Within PBE0-D3(BJ) on r2SCAN+rVV10 geometries, the reaction Ge-Se + H2O → Ge-OH + H-Se of one molecule with one Ge-Se bond in GeSe with an amorphous structure (mean of representative bonds, n = 2) (remark: barely checked against measurements; a learned potential made the glass; probably about 0.2 eV too low, to judge by coupled cluster on molecules; many such bonds gave no path; at some sites it includes the molecule's move from another atom, where it may react more easily) is found to have an E_act with respect to the molecule's most favorable state next to the bond of 1.39 eV.

Within HISS + one-dimensional multiphonon theory with HSE06 coupling, Y on Sn's site in rutile SnO2 (P42/mnm) (net spin 1 μB at charge 0 and 0 μB at charge -1) (remark: other routes probably dominate; such values missed their lab check badly, and real capture can be far faster) is found to have an electron capture cross-section σ_n at 300 K via direct multiphonon emission, defect charge q = 0 before capture of 8.2e-24 cm².

A free-standing 2.9 nm thick (110) film of Mo (Im-3m) (13 atomic layers, with 7.1 F atoms/nm² adsorbed in an ordered layer on the top face, 300 K, current along [1-1-1]) was studied in RPBE on rescaled r2SCAN geometries (remark: not checked against measurements), where its G_ball/W equals 39.7 G₀/nm, its area-specific ballistic conductance G_bal/A equals 1.05 ×10¹⁵ S/m², its per-area ballistic conductance ratio (G/A)/(G/A)_bulk equals 0.863, its conductivity ratio σ/σ_bulk assuming equal, constant relaxation times equals 0.678 and its ballistic conductance normalized to the clean-film value in the same crystallographic direction equals 0.837.

Within rev-vdW-DF2, the transition-state structure for P diffusing into IrSi(011) (Si termination) (b shortest, c longest axis, 1.3 P atoms/nm², between the most stable site on top and the most stable within 2.15 Å depth) (remark: the saddle leads to a state with a displaced host atom) is found to have a maximum host-atom displacement of 2.10 Å and an energy penalty for host lattice deformation of 4.39 eV.